{"compound": "amorphous multicomponent oxide with In, Ga and Zn cations in a mole ratio of 4:2:3", "system": "O atom (bonded to 2 In, 1 Ga and 1 Zn; 3.19 Å from the defect) at an O vacancy (charge 0; the missing O was bonded to 1 In, 1 Ga and 1 Zn; nearest metals Ga at 1.7 Å, Zn at 1.9 Å, In at 2.4 Å, Zn at 3.0 Å and Zn at 3.5 Å)", "method": "LAK on r2SCAN geometries", "remark": "such values missed their lab check; a learned potential made the glass", "¹⁷O C_Q [MHz]": 2.86}
{"compound": "Ir adatom at a close-packed Au(100) step", "method": "GGA-PBEsol", "remark": "the adatom is metastable, as it's lower once it enters or rearranges the surface; functionals disagree on its spin", "step-foot site energy referenced to the terrace [eV]": -0.294}
{"compound": "α-quartz SiO2(0001) with Si–O–Si bridges closing the surface and no hydroxyls", "system": "C atom (in C3H8N; bonded to 3 H and C) of the adsorbed product of the step Hf(NEtMe)4 → Hf(NEtMe)3* + NEtMe*, coverage 0.70 × 10¹⁴ cm⁻²", "method": "HSE06 ΔSCF on r2SCAN+rVV10 geometries", "remark": "not checked against measurements; the product may have lower forms", "C 1s photoelectron peak shift on the binding-energy scale, taking C bonded to 3 H and one C in vapor-phase TEMAH as zero [eV]": 0.80}
{"compound": "reaction Hf(NH)I4* + H* → Hf(NH)I3* + HI* on the Hf/N-terminated HfN(100) surface", "method": "RPBE//rev-vdW-DF2", "remark": "a much lower path may exist; the path's real top is probably higher; only an estimate, as no saddle converged; a reactant or product has no intact minimum", "activation barrier with respect to the separately adsorbed reactants [eV]": 2.23}
{"compound": "protonolysis reaction IrF6 + CH3C(O)OH → Ir(CH3C(O)O)F5 + HF in the gas phase", "method": "r2SCAN-D4//ωB97X-D3(BJ)", "remark": "the same calculation in ωB97M-V missed its lab check on activation energies; strong spin-orbit coupling is left out", "transition-state enthalpy relative to the free reactants at 298 K for the quartet pathway [kJ/mol]": 155.0}
{"compound": "AlN(10-10) surface terminated by one OH per top-layer Al and one H per top-layer N", "system": "reaction O-H* + Si2Cl6 → O-Si(SiCl3)Cl2* + HCl (first ligand exchange; SiCl3 = trichlorosilyl), cell cross-section 0.93 nm² parallel to the surface", "method": "ωB97M-V//r2SCAN+rVV10", "remark": "r2SCAN+rVV10 missed its lab check on barriers; a barrierless path may exist; a lower path may exist", "Ea from the adsorbed state [eV]": 0.44, "ΔETS with reactants at infinite separation as reference [eV]": -0.32, "Eb,rev from an intermediate state [eV]": 1.10, "energetic span δE, max(Ej − Ei) with state j after state i, desorption included [eV]": 0.49}
{"compound": "SiH2I on Ni/Si-terminated NiSi(111) + 1.9 dmap/nm² precoverage", "system": "1.54 nm² cell, dmap: 1-dimethylamino-2-propoxide", "method": "RPBE//rev-vdW-DF2", "remark": "the same calculation in rev-vdW-DF2 missed its lab check on clean surfaces; the layer has a lower arrangement that the search missed; the clean surface's cell may differ in width", "change in adsorbate binding energy from the clean surface (positive = weakened, negative = strengthened) [eV]": -0.37}
{"compound": "aminated monoclinic HfO2(001), with 3.8 bridging NH2 and 3.8 bridging OH per nm²", "system": "band of the Mo-O stretch of O bonded to Mo (one mode per cell) at the reacting site after the step N-H* + MoO2Cl2 → N-MoO2Cl* + HCl, 1.1 nm² cell", "method": "r2SCAN+rVV10", "remark": "the product may have lower forms", "average length of the stretching bonds [Å]": 1.678, "longitudinal Cartesian force constant between the bonded atoms [eV/Å²]": 50.5}
{"compound": "amorphous multicomponent oxide with In, Ga and Zn cations in a mole ratio of 2:1:2", "system": "In atom (neighbours O at 2.10, 2.10, 2.12 and 2.13 Å; nearest metal Zn at 2.77 Å; 2.32 Å from the defect) with the most spin in its sphere at an O vacancy holding one H (charge 0; as H on metal; the missing O was bonded to 2 In and 1 Zn; nearest metals Zn at 1.8 Å, In at 2.2 Å, In at 2.3 Å, Zn at 2.9 Å and Ga at 3.5 Å)", "method": "HSE06 on r2SCAN geometries", "remark": "not checked against measurements; a learned potential made the glass; it may ionize in a larger cell; this method's Ga and In couplings were 30 to 70% too small in two measured radicals; the isotropic part lacks core polarization; this form is never the stable one in HSE06", "isotropic hyperfine interaction with the indium-115 nucleus [MHz]": 2523, "A_min(¹¹⁵In) (hyperfine principal value of smallest magnitude) [MHz]": 2447, "principal value of A(¹¹⁵In) with the second-largest magnitude [MHz]": 2453, "principal hyperfine parameter Aii of ¹¹⁵In (largest in magnitude) [MHz]": 2668}
{"compound": "O interstitial near the amorphous HfO2/amorphous SiO2 interface", "system": "z = 3.4 Å into a-HfO2 (z = 0 at interface 2), nearest bonded atoms 2 O at q = +2 and 4 Hf at q = -2, εF = ε_VBM of a-HfO2, μ set by molecular O2", "method": "HISS", "remark": "one site in one model; not converged with the cell's size; its depth differs with its charge; not checked against measurements", "formation energy (q = +2) [eV]": -1.40}
{"compound": "the gas-phase protolysis Al(C2H5)3 + HBr → Al(C2H5)2Br + C2H6", "method": "ωB97X-D3(BJ)", "distance between the newly bonded Al and Br atoms in the first product [Å]": 2.27, "Mayer bond order between the newly bonded Al and Br atoms in the first product": 1.12, "first product's Hirshfeld charge on aluminum [e]": 0.54, "H-C bond length in the second product (bond formed by the reaction) [Å]": 1.10, "MBO(H–C) for the new bond in the second product": 0.98}
{"compound": "bare ruthenium (0001) substrate", "system": "band of the C-H stretch of CH bonded to two C and two Ru (one mode per cell) at the reacting site after the step RuCp2 → Ru(C5H5)* + C5H5*, cell covering 1.0 square nanometres", "method": "GGA-PBEsol", "remark": "the product may have lower forms", "average length of the stretching bonds [Å]": 1.100}
{"compound": "Zr substituting for one Ni atom 2.0 Å beneath the (111) surface of ferromagnetic Ni", "method": "rev-vdW-DF2", "remark": "this method missed its lab check on pure metals", "energy to replace one nickel atom with zirconium, using solid zirconium and ferromagnetic solid nickel as reservoirs [eV]": -1.25, "segregation energy E_seg with respect to the same type of site at a depth of 4.0 Å (negative if this site is favoured) [eV]": -0.36}
{"compound": "2H-WSe2:Si (P63/mmc, [Si] = 6.7×10²⁰ cm⁻³, 2.08% of Se sites)", "system": "bulk van der Waals crystal, ordered neutral dopants, lattice fixed at undoped-host r2SCAN+rVV10 values, 3m site", "method": "r2SCAN+rVV10", "remark": "not checked against measurements", "mean Si nearest-neighbour bond length [Å]": 2.504, "minimum nearest-neighbour distance of Si [Å]": 2.399, "d_max(Si–NN) [Å]": 2.819, "magnitude of the Si off-centring from the lattice site [Å]": 0.40, "average first-shell distance around the replaced atom in the undoped lattice [Å]": 2.533}
{"compound": "La:HfO2 in the antipolar Pbca phase, 12.5 cation% La, with compensating V_O on 3.12% of O sites", "system": "coherent with the (001) plane of the polar phase at +2% biaxial strain, in its own most stable orientation, one SQS supercell (Hf28La4O62)", "method": "r²SCAN", "remark": "not checked against measurements; the polar phase is strongly distorted", "total energy relative to the ferroelectric orthorhombic (Pca2_1) film [meV per formula unit]": -7.7}
{"compound": "ZrSiO4", "space_group": "I41/amd, #141", "system": "boron-on-silicon substitution (B_Si)", "method": "DD-RSH-CAM", "remark": "a further charge may be stable; this method missed its lab check", "lowest thermodynamically stable charge state [e]": -1}